Calculated properties

Compound	Symmetry	System	Method	Result
monoclinic ZnPtZr₄	C2/m	-	SCAN	density of states within about 0.2 eV of the Fermi level 0.658 states/eV per atom
CoCl₂	-	ultrathin sheet, uniaxial ε = +2% along the shortest lattice translation	PBE	magnetic moment 1.0 μB/atom
ZrSi2O6	C222	-	HSE06@PBE	calculated smallest direct gap 6.960 eV
TiSn3S8	-	sheet	PBE	ionization potential 6.4 eV
monoclinic NbAlO₄	C2/m	-2.4% uniaxial strain parallel to [100]	LAK	volume 12 Å³/atom
monoclinic ordered Hf₀.₃₇₅Ti₀.₆₂₅N	P2/m	-	r2SCAN+rVV10	density of states within about 0.4 eV of the Fermi level 0.386 states/eV per atom
Zr₂Y₂O₇ pyrochlore	-	-2.4% biaxial (001) strain at constant perpendicular cell length	PBEsol	electron effective mass 0.71 m_e
orthorhombic TaScBa₂O₆	Amm2	+1% uniaxial deformation along [010], cell otherwise fixed	PBE	energy relative to the unstrained cell 0.880 meV/atom; uniaxial stress, positive in tension 2.245 GPa
orthorhombic ZrHf₂CN₂	Imm2	+2% biaxial (001) strain at constant perpendicular cell length	PBEsol	density of states within about 0.2 eV of the Fermi level 0.266 states/eV per atom
Sn4S5Se3	Cm	-1.6% uniaxial strain along [100]	PBEsol	longest distance from Sn to its first shell of neighbours 2.712 Å; mean transverse strain 0.397 %
tetragonal ordered Hf₀.₅Zr₀.₅O₂	P4̄m2	pressurized to 8 GPa	PBEsol	lattice constant a 3.534 Å; lattice constant c 5.065 Å; density 8.760 g/cm³; mean distance to the nearest neighbour 2.065 Å; shortest distance from O to its first shell of neighbours 2.060 Å; longest distance from O to its first shell of neighbours 2.071 Å
rhombohedral CsGeCl₃	R3m	-	PET-OMAD-S (machine-learned potential)	shear modulus (Hill average) 8.35 GPa; Young's modulus (Hill average) 20.13 GPa; elastic constant C11 21.43 GPa; elastic constant C12 5.33 GPa; elastic constant C13 7.27 GPa; elastic constant C33 19.69 GPa